Computed values

compound, symmetry, functional, remark, total magnetic moment per atom [Bohr magnetons per atom]
BaFeSi4O10, P4/ncc, r²SCAN+U, the magnetic order is undecided, 0.2
ordered ScTe₀.₈Se₀.₂, No. 139, r²SCAN+rVV10, -, 0.0
GaSiSe₃, No. 148, rev-vdW-DF2, -, 0.0
MgBe₄Se₄S, No. 160, r²SCAN+rVV10, -, 0.0